Calculated properties

GaAlP2 (gallium aluminum phosphide) [R3m, no. 160]; TPSS; electron effective mass: 0.33 m_e